Computed values

Compound	Space group	Case	Functional	Remark	Result
gas-phase ligand exchange between AlF3 and Zn(C2H5)2 to form Al(C2H5)F2 and Zn(C2H5)F	-	-	transition-state theory with Eckart tunneling on PW6B95-D3(BJ)//ωB97X-D3(BJ)	not checked against measurements; in ωB97M-V at 300 °C it's limited by the products' separation, so only an upper bound; part of the path wasn't followed, so the barrier may be higher; overstated, as the saddle lies below the reactants; the pair may be trapped as a complex	common logarithm of the high-pressure limiting rate coefficient in cm³ molecule⁻¹ s⁻¹ at 100 °C -15.4; common logarithm of the high-pressure limiting rate coefficient in cm³ molecule⁻¹ s⁻¹ at 200 °C -14.0; common logarithm of the high-pressure limiting rate coefficient in cm³ molecule⁻¹ s⁻¹ at 300 °C -13.0; common logarithm of the high-pressure limiting rate coefficient in cm³ molecule⁻¹ s⁻¹ at 400 °C -12.3
reaction of H2O2 with SiH(SiH3)(OSiH3)2 in water to give H2O and SiH(OSiH3)3	-	solutes in molecular (undissociated) form, 1 M in pure water, implicit solvation only	DLPNO-CCSD(T)/CBS//B3LYP-D4 plus ωB97M-V/SMD solvation	checked against only a few measurements	ΔrG(25 °C) -562.0 kJ/mol
Si2Cl6 adsorbed on amorphous SiO2 with 4.1 OH per nm²	-	coverage 0.69 per nm², intact	r²SCAN+rVV10	one small patch, and a learned potential made the glass; the surface is metastable, as it has a lower form	deformation energy of the substrate 0.05 eV; E(adsorbate in adsorbed geometry) − E(relaxed free adsorbate) 0.03 eV; adsorbate-surface interaction energy E_int at the adsorbed geometry -0.86 eV; non-local van der Waals contribution to the adsorption energy -0.54 eV
intermediate of the gas-phase ligand exchange WH2Cp2 + AlCl3 → WH2CpCl + AlCpCl2	-	S = 0, new bonds formed and old bonds not yet broken	ωB97M-V//ωB97X-D3(BJ)	not checked against measurements	enthalpy relative to the separated reactants at 298 K 19.9 kJ/mol
single Ru_Si defect 0.4 Å beneath the Si-terminated NbSi2(10-12) surface	-	-	r²SCAN+rVV10 on rescaled rev-vdW-DF2 geometries	the same calculation in rev-vdW-DF2 missed its lab check on pure metals	Ru-for-Si substitution energy vs. solid ruthenium and silicon 1.58 eV; E_segr from a like site at 4.1 Å depth to this site (negative if exothermic) -0.38 eV
clean Si(001)-2×1	-	band of the scissor of SiH2 bonded to two Si (one mode per cell) at the reacting site after the step SiH2(g) → SiH2* (at the two atoms of one dimer (bare Si and bare Si)), 2.4 nm² cell	r²SCAN+rVV10	the product may have lower forms	harmonic vibrational wavenumber ν̃ 880 cm-1; harmonic wavenumber after deuteration (H → D) 645 cm-1
the reaction Ru(cymene)(tmm)(g) + 28 O3(g) → Ru(s) + 14 CO2(g) + 10 H2(g) + 28 O2(g)	-	cymene: p-cymene, tmm: trimethylenemethane	ωB97M-V with measured sublimation enthalpies	this method missed its lab check	298 K reaction enthalpy -110.70 eV
F on O's site in a stack of amorphous HfO2 between TiN(001) electrodes	-	8.5 Å from the electrode's outer plane at interface 1, in the amorphous HfO2, at a site bonded to 3 Hf, 8.6×10¹³ per cm²	HSE	one site in one model; not checked against measurements	E_f at the electrode's EF (F2 and O2 molecule references) 0.64 eV
Al	Fm-3m	freestanding 0.92 nm (111) film, 4 ML, T = 300 K, I ∥ [10-1]	RPBE on rescaled r²SCAN geometries	not checked against measurements	ballistic conductance divided by width (Gb/W) 16.0 G₀/nm; ballistic conductance per unit cross-sectional area 1.32 ×10¹⁵ S/m²; conductance per unit cross section relative to bulk in the ballistic limit 0.917; conductivity ratio σ/σ_bulk assuming equal, constant relaxation times 0.744
amorphous InGaZnO4	-	Ga atom (bonded to 4 O; 3.46 Å from the defect) at an O vacancy (charge 0; the missing O was bonded to 2 In and 1 Zn; nearest metals Zn at 1.7 Å, In at 1.8 Å, In at 2.2 Å, Zn at 2.7 Å and Zn at 3.1 Å)	HSE06 on r²SCAN geometries	such values missed their lab check; a learned potential made the glass	NQCC C_Q for Ga-71 13.9 MHz
clean (100) surface of TiN	-	reaction [C2H5O]* + Ru(dmbd)(CO)3 → [C2H5O]Ru(dmbd)(CO)2* + CO (Ru(dmbd)(CO)3 = tricarbonyl(2,3-dimethylbutadiene)ruthenium) at a full inhibitor layer of ethanol (bound by EtOH → C2H5O* + ½ H2; 6.7 per nm²), less one molecule per cell,, 1.78 nm² periodic slab, gas held at 10 Pa	transition-state theory on rev-vdW-DF2//r²SCAN+rVV10	not checked against measurements; a higher saddle may lie on the way; an unconfirmed saddle; its electronic state is in doubt; with estimated vibrations	log10(k/s⁻¹) from the adsorbed state at 250 °C -16.0
Ta3Ca2Li2O10	I4/mmm	r2SCAN-relaxed structure	r²SCAN	-	resistivity–mean free path product for transport along a, constant-λ approximation 29.4 ×10⁻¹⁶ Ω m²; ρλ along the c axis at constant λ 1170 ×10⁻¹⁶ Ω m²; resistivity scaling figure of merit ρλ (constant-λ approximation, from orientation-averaged σ) 43.5 ×10⁻¹⁶ Ω m²